Calculated properties

Crystal & Space group & Case & Theory & Remark & Result \\
\hline
hexagonal Co2Ni2InSb(11-20) & P-6m2, hexagonal & t_film = 4.2 Å & DFT (r2SCAN) & not the ground state & calculated band gap E_g 0.00 eV \\
Sr2CaGa2Ge2 & Immm & (010) surface, 4.6 Å film & DFT (r2SCAN) & - & surface formation energy 0.85 J/m2 \\
monoclinic Ga7As5Sb2 & Cm, monoclinic & As_{Ga}^0 (site 2 of 7), 42-atom supercell & DFT (r2SCAN) & - & mean outward NN displacement Δr around the defect 0.126 Å; maximum host-atom displacement 0.154 Å \\
rhombohedral CaZnAsH & R-3m, rhombohedral & V_{H}^0, 56-atom supercell & r²SCAN+D3(BJ) & - & total magnetic moment per cell 1 μB; max. atomic spin moment m_s 0.115 μB \\
monoclinic La5Ir2Zn5(100) & C2/m, monoclinic & t_film = 5.7 Å & HSE12s & - & mean density of states in a window of roughly ±0.2 eV centred on E_F 0.602 states/eV per atom \\
orthorhombic Ti3Pt2NiGe3 & Imm2, orthorhombic & - & DFT-PBEsol & - & V/N 16.4 A^3/atom \\
LiTaO2 & P63/mmc & (11-20) surface, 7.2 Å film & TASK & - & conduction band minimum below the vacuum level 1.98 eV \\
orthorhombic CuAlSSe & Ama2, orthorhombic & - & DFT (r2SCAN) & doubtful & CBM effective mass 0.21 m_e \\
GaAl5N6 & Amm2 & neutral N vacancy (site 5 of 6), 48-atom cell & DFT-PBEsol & - & calculated maximum bandgap in the neighbourhood of the Fermi energy 2.276 eV; calculated highest occupied to lowest unoccupied eigenvalue gap 0.376 eV \\
MnP-type PdSi & Pnma, orthorhombic & In_{Pd}, site fraction 1/16 & MACE-MPA-0 (machine-learned potential) & - & substitution energy 2.43 eV \\
monoclinic ordered Cd0.5Zn0.5Te & C2, monoclinic & Ag_{Cd} (site 2 of 3), site fraction 1/9 & hybrid DFT (HSE06) & - & calculated maximum bandgap in the neighbourhood of the Fermi energy 1.553 eV; calculated highest occupied to lowest unoccupied eigenvalue gap 0.000 eV \\
monoclinic Co2Ag2CuRu & C2/m, monoclinic & - & PBEsol+DMFT & - & calculated band gap E_g 0.00 eV \\
tetragonal ScFeAl2 & P4/mmm, tetragonal & V_{Al}^0, vs. pure elements, 32 atoms/cell & DFT (r2SCAN) & doubtful: it relaxed to a cell whose proportions differ from the given one's by over 8% & E_f 2.27 eV \\
hexagonal SnZnSe2 & P6_3mc, hexagonal & 2D form, 2-layer & DFT (r2SCAN) & doubtful & ionization potential (IP) 6.45 eV \\
RuNiCu & P3m1 & neutral Ni vacancy, 27-atom cell & v2-sregTM & - & mean density of states in a window of roughly ±0.4 eV centred on E_F 1.194 states/eV per atom \\
tetragonal MgHf2Ir3(101) & P4/mmm, tetragonal & t_film = 6.0 Å & HSEsol & - & mean density of states in a window of roughly ±0.2 eV centred on E_F 0.479 states/eV per atom \\
triclinic ordered SnSe0.875S0.125 & P1, triclinic & - & r²SCAN+rVV10 & - & mean bond length at the Se site for 3-fold coordination 2.777 Å \\
orthorhombic ordered In0.5Ga0.5Sb & Pmn2_1, orthorhombic & Hg_{In} (site 2 of 2), site fraction 1/8 & SevenNet-l3i5 (machine-learned potential) & - & substitution energy 0.20 eV \\
monoclinic Y3Sc2InN6 & Cm, monoclinic & P_{N} (next to 2 In, 3 Sc and 1 Y), site fraction 1/12 & r²SCAN+D3(BJ) & - & substitution energy 2.15 eV \\
orthorhombic Ta2VNi6Zn3 & Cmmm, orthorhombic & - & DFT-PBEsol & - & V/N 12.3 A^3/atom \\
Sr2Sn3O8 & C2/m & (110) surface, 16.7 Å film & DFT (LDA) & doubtful: it includes the strain energy of another functional's geometry & surface formation energy 1.22 J/m2 \\
Mg2Zn3CdSe4Te2 & Cm & - & DFT-PBEsol & - & calculated band gap E_g 0.73 eV \\
orthorhombic PbSnTeS & Pmmm, orthorhombic & - & DFT-PBEsol & - & calculated band gap E_g 0.00 eV \\
trigonal Mg2MnPd3(10-10) & P-3m1, trigonal & t_film = 7.6 Å & PBEsol+DMFT & not the ground state & calculated band gap E_g 0.00 eV \\